- Hf4AsN4Br2 (space group R-3m), gap: HSE06, wavelength: 248, period: 100, width: 27, height: 150: Meep, on r²SCAN+D4 wire-grid extinction ratio (ER) at λ = 248 nm 52.4 dB, TM transmittance of the wire-grid polarizer at 248 nm 49 %
- Ba3HfTa2S9 (space group P63/mmc), gap: own, wavelength: 248, period: 100, width: 30, height: 150: Meep, on r²SCAN wire-grid extinction ratio (ER) at λ = 248 nm 25.9 dB, TM transmittance of the wire-grid polarizer at 248 nm 47 %
- LaBiO2Te (space group Cmcm): Meep, on r²SCAN+rVV10 with the gap of HSE06 wire-grid extinction ratio (ER) at λ = 248 nm 34.5 dB, TM transmittance of the wire-grid polarizer at 248 nm 44 %
- MnAl6C4 (space group P-3m1), gap: HSE06, wavelength: 248, period: 100, width: 30, height: 150: Meep, on r²SCAN wire-grid extinction ratio (ER) at λ = 248 nm 44.3 dB, TM transmittance of the wire-grid polarizer at 248 nm 36 %
- Cu2SiSe3 (space group Cc): Meep, on r²SCAN with the gap of HSE06 wire-grid extinction ratio (ER) at λ = 248 nm 34.6 dB, TM transmittance of the wire-grid polarizer at 248 nm 44 %
- V3SbO10 (space group P1): Meep, on r²SCAN+rVV10 with the gap of HSE06 wire-grid extinction ratio (ER) at λ = 248 nm 47.2 dB, TM transmittance of the wire-grid polarizer at 248 nm 41 %
- Li2BeSnTe4 (space group I-4), gap: HSE06, wavelength: 248, period: 100, width: 30, height: 180: Meep, on r²SCAN+rVV10 with the gap of HSE06 wire-grid extinction ratio (ER) at λ = 248 nm 58.8 dB, TM transmittance of the wire-grid polarizer at 248 nm 34 %
- Pt2ThSe4 (space group Cc): Meep, on r²SCAN+rVV10 with the gap of HSE06 wire-grid extinction ratio (ER) at λ = 248 nm 36.2 dB, TM transmittance of the wire-grid polarizer at 248 nm 43 %
- Co2AlSi (space group Fm-3m): Meep, on r²SCAN wire-grid extinction ratio (ER) at λ = 248 nm 41.0 dB, TM transmittance of the wire-grid polarizer at 248 nm 41 %
- cooperite (platinum monosulfide): Meep, on r²SCAN with the gap of HSE06 wire-grid extinction ratio (ER) at λ = 248 nm 35.4 dB, TM transmittance of the wire-grid polarizer at 248 nm 44 %
- β-vanadia: Meep, on r²SCAN+U with the gap of HSE06 wire-grid extinction ratio (ER) at λ = 248 nm 42.4 dB, TM transmittance of the wire-grid polarizer at 248 nm 40 %
- Sr5Ca4MgTe10 (space group R-3m), gap: HSE06, wavelength: 248, period: 100, width: 27, height: 150: Meep, on r²SCAN with the gap of HSE06 wire-grid extinction ratio (ER) at λ = 248 nm 49.6 dB, TM transmittance of the wire-grid polarizer at 248 nm 50 %
- Zr2NbO2N3 (space group Cmc21): Meep, on r²SCAN with the gap of HSE06 wire-grid extinction ratio (ER) at λ = 248 nm 29.3 dB, TM transmittance of the wire-grid polarizer at 248 nm 46 %